{"compound": "IrNiSe4", "space_group": "C2/m, No. 12", "method": "LDA", "average DOS within approximately ±0.2 eV of the Fermi level [states/eV per atom]": 0.410}